Simulation summary

Q: What does PBE give for Ni₂LaSi₂ (Fmmm) (remark: doubtful)?
A: The density of electronic states g(E) within roughly 0.4 eV on either side of the Fermi level is 0.721 states/eV per atom.

Q: What does PBEsol give for A7 Sb (remark: doubtful)?
A: The density of electronic states g(E) within roughly 0.4 eV on either side of the Fermi level is 0.161 states/eV per atom.

Task: estimate the PBE result for PdPtGeSi (P4mm).
Answer: density of electronic states g(E) within roughly 0.4 eV on either side of the Fermi level 0.210 states/eV per atom

Q: What does r²SCAN give for neutral Oᵢ in Laves phase Bi₂K (24 atoms per supercell) (remark: doubtful: the k-mesh, or the interpolation on it, may be too coarse)?
A: The density of electronic states g(E) within roughly 0.4 eV on either side of the Fermi level is 0.302 states/eV per atom.

Task: estimate the PBE result for neutral Be(Si) in NiBe₄Si (F-43m) (24 atoms per supercell) (remark: doubtful: the average over energy may be far from the value at the Fermi level itself, and can even change the other way).
Answer: density of electronic states g(E) within roughly 0.4 eV on either side of the Fermi level 0.239 states/eV per atom

Q: What does PBEsol give for S(P) in WP (P-6m2) (12.5% S doping)?
A: The density of electronic states g(E) within roughly 0.4 eV on either side of the Fermi level is 0.392 states/eV per atom.

Q: What does PBE give for neutral Nᵢ in WN (P6₃/mmc) (32 atoms per supercell)?
A: The density of electronic states g(E) within roughly 0.4 eV on either side of the Fermi level is 0.335 states/eV per atom.

Task: estimate the PBE+D3 result for neutral Bᵢ in Hg₃Li (P6₃/mmc) (24-atom supercell at +1.2% (0001) epitaxial strain).
Answer: density of electronic states g(E) within roughly 0.4 eV on either side of the Fermi level 0.297 states/eV per atom

Task: estimate the PBEsol result for NbTi₃N₄ (P4/mmm).
Answer: density of electronic states g(E) within roughly 0.4 eV on either side of the Fermi level 0.452 states/eV per atom

Task: estimate the PBE result for SnGe (F-43m).
Answer: density of electronic states g(E) within roughly 0.4 eV on either side of the Fermi level 0.077 states/eV per atom

Q: What does PBEsol give for HfTi₂CN₂ (I4mm)?
A: The density of electronic states g(E) within roughly 0.4 eV on either side of the Fermi level is 0.308 states/eV per atom.

Q: What does PBE give for Pb₃Sr (Pm-3m)?
A: The density of electronic states g(E) within roughly 0.4 eV on either side of the Fermi level is 0.448 states/eV per atom.

Task: estimate the PBEsol result for a sheet of Ti₃ZrTe₄P₂.
Answer: density of electronic states g(E) within roughly 0.4 eV on either side of the Fermi level 0.461 states/eV per atom and mixing energy relative to isostructural Ti₂Te₂P and Zr₂Te₂P sheets 12.74 meV/atom

Q: What does AM05 give for C15 Ni₂Zr?
A: The density of electronic states g(E) within roughly 0.4 eV on either side of the Fermi level is 1.015 states/eV per atom.

Q: What does PBE give for neutral Vac(Au) in fcc Au (27 atoms per supercell) (remark: doubtful)?
A: The density of electronic states g(E) within roughly 0.4 eV on either side of the Fermi level is 0.260 states/eV per atom.

Task: estimate the r²SCAN result for Au(Pt) in MnP-type PtSi (substituted fraction x = 1/16).
Answer: density of electronic states g(E) within roughly 0.4 eV on either side of the Fermi level 0.243 states/eV per atom